| Crystal | Case | Method | Remark | 0 K thermochemical threshold energy [eV] |
|---|---|---|---|---|
| InH₂⁻ formation by electron attachment to gas-phase InH₂I with loss of a neutral iodine atom | - | r²SCAN-D4//ωB97X-D3(BJ) | not checked against measurements | 1.72 |
| gas-phase ion-pair dissociation e⁻ + NbO(OH)₂ → Nb(OH)₂⁺ + O⁻ + e⁻ | - | CCSD(T)//ωB97X-D3(BJ) | not checked against measurements; some of this molecule's thresholds have a large triples correction | 13.15 |
| gas-phase dissociative electron attachment e⁻ + ZnH(hmds) → ZnH + hmds⁻ | hmds: bis(trimethylsilyl)amido | B2GP-PLYP-D3(BJ)//ωB97X-D3(BJ) | not checked against measurements | 1.54 |
| gas-phase ion-pair formation e⁻ + Mg(SMe)2 → Mg(SMe)⁺ + SMe⁻ + e⁻ | - | ωB97M-V//ωB97X-D3(BJ) | not checked against measurements | 8.41 |
| LuCl₂⁻ formation by electron attachment to gas-phase LuCl₃ with loss of a neutral chlorine atom | - | B2GP-PLYP-D3(BJ)//ωB97X-D3(BJ) | not checked against measurements | 3.41 |
| HfOF⁻ formation by electron attachment to gas-phase HfOF₂ with loss of a neutral fluorine atom | - | CCSD(T)//ωB97X-D3(BJ) | not checked against measurements | 4.31 |
| ionizing collision of an electron with a free GaOF molecule producing GaF + O⁺ + 2e | - | ωB97M-V//ωB97X-D3(BJ) | not checked against measurements | 16.42 |
| reaction AlF₃(C₂H₄)(g) + e⁻ → AlF₃⁺(g) + C₂H₄(g) + 2e⁻ | - | B2GP-PLYP-D3(BJ)//ωB97X-D3(BJ) | not checked against measurements | 15.06 |
| ionizing collision of an electron with a free FeOF₂ molecule producing FeOF + F⁺ + 2e | - | CCSD(T)//ωB97X-D3(BJ) | not checked against measurements; some of this molecule's thresholds have a large triples correction; a ground state's spin is unsure | 20.88 |
| the gas-phase ion-pair formation e⁻ + SiCl(NH2)2 → SiCl(NH2)⁺ + NH2⁻ + e⁻ | - | CCSD(T)//ωB97X-D3(BJ) | not checked against measurements | 10.76 |
| the gas-phase dissociative electron attachment e⁻ + PhCN → C7H4N⁻ (SMILES N#Cc1[c]cccc1) + H | parent molecule: benzonitrile | CCSD(T)//ωB97X-D3(BJ) | not checked against measurements | 2.92 |
| gas-phase dissociative ionization e⁻ + PhEt → CH2Ph + CH3⁺ + 2 e⁻ | parent molecule: ethylbenzene | CCSD(T)//ωB97X-D3(BJ) | - | 13.12 |
| gas-phase dissociative electron attachment e⁻ + P(OMe) → P + OCH3⁻ | - | r²SCAN-D4//ωB97X-D3(BJ) | not checked against measurements | 1.80 |
| gas-phase dissociative ionization e⁻ + Me2NNH2 → (CH3)2NNH + H⁺ + 2 e⁻ | parent molecule: 1,1-dimethylhydrazine | r²SCAN-D4//ωB97X-D3(BJ) | - | 16.77 |
| the gas-phase dissociative ionization e⁻ + RuF3(NH2) → RuF3⁺ + NH2 + 2 e⁻ | - | CCSD(T)//ωB97X-D3(BJ) | not checked against measurements; a ground state's spin is unsure | 13.19 |
| gas-phase dissociative electron attachment e⁻ + MoCp(allyl)(CO)2 → MoCp(CO)2⁻ + allyl | - | PBE0-D3(BJ)//ωB97X-D3(BJ) | not checked against measurements | 1.77 |
| EI fragmentation Co(CO)(NO)(PH₃) + e⁻ → [NO]⁺ + Co(CO)(PH₃) + 2e⁻ (gas phase) | - | B2GP-PLYP-D3(BJ)//ωB97X-D3(BJ) | not checked against measurements; the double hybrid and the other functionals disagree; spin-contaminated | 10.11 |
| gas-phase dissociative electron attachment e⁻ + AlMe2(SiMe3) → AlMe2 + SiMe3⁻ | - | PBE0-D3(BJ)//ωB97X-D3(BJ) | not checked against measurements | 2.10 |
| gas-phase dissociative electron attachment e⁻ + SnCl2(NMe2)2 → SnCl(NMe2)2 + Cl⁻ | - | r²SCAN-D4//ωB97X-D3(BJ) | not checked against measurements | -0.15 |
| gas-phase dissociative ionization e⁻ + GeCl(OEt) → GeCl⁺ + OEt + 2 e⁻ | - | CCSD(T)//ωB97X-D3(BJ) | not checked against measurements; a structure keeps a stray imaginary mode | 11.39 |
| ionizing collision of an electron with a free SiCl₂I₂ molecule producing SiClI₂ + Cl⁺ + 2e | - | ωB97M-V//ωB97X-D3(BJ) | not checked against measurements | 17.46 |
| gas-phase dissociative ionization e⁻ + GaMe(OH) → Ga(OH)⁺ + CH3 + 2 e⁻ | - | PBE0-D3(BJ)//ωB97X-D3(BJ) | not checked against measurements | 10.45 |
| gas-phase ion-pair dissociation e⁻ + InHCl₂ → InCl₂⁺ + H⁻ + e⁻ | - | CCSD(T)//ωB97X-D3(BJ) | not checked against measurements | 10.28 |
| reaction IrH₂Cl₂(g) + e⁻ → IrH₂Cl(g) + Cl⁻(g) | - | ωB97M-V//ωB97X-D3(BJ) | not checked against measurements | -0.21 |
| H-atom loss on electron ionization of gaseous SnH₂(PH₃) (products: SnH(PH₃)⁺ + H + 2 e⁻) | - | ωB97M-V//ωB97X-D3(BJ) | not checked against measurements | 9.07 |
| gas-phase ion-pair formation e⁻ + SiH(vinyl) → SiH⁺ + C2H3⁻ + e⁻ | - | CCSD(T)//ωB97X-D3(BJ) | not checked against measurements | 10.85 |
| gas-phase ion-pair formation e⁻ + MoO2Cl2(py) → MoO2Cl(py)⁺ + Cl⁻ + e⁻ | py: pyridine | r²SCAN-D4//ωB97X-D3(BJ) | not checked against measurements | 6.66 |
| gas-phase DEA pathway from S(NH₂)₂ to the fragment anion NH₂⁻ and its neutral counterpart H₂NS | - | B2GP-PLYP-D3(BJ)//ωB97X-D3(BJ) | not checked against measurements | 1.78 |
| ionizing collision of an electron with a free MoClI molecule producing MoI + Cl⁺ + 2e | - | r²SCAN-D4//ωB97X-D3(BJ) | not checked against measurements | 16.93 |
| the gas-phase dissociative ionization e⁻ + Al(OH) → Al⁺ + OH + 2 e⁻ | - | B2GP-PLYP-D3(BJ)//ωB97X-D3(BJ) | not checked against measurements | 11.46 |
| process AuCl(g) + e⁻ → Au(g) + Cl⁺(g) + 2e⁻ | - | ωB97M-V//ωB97X-D3(BJ) | not checked against measurements | 15.95 |
| gas-phase ion-pair dissociation e⁻ + Al(SiCl₃)Cl₂ → Al(SiCl₃)Cl⁺ + Cl⁻ + e⁻ | - | ωB97M-V//ωB97X-D3(BJ) | not checked against measurements | 8.47 |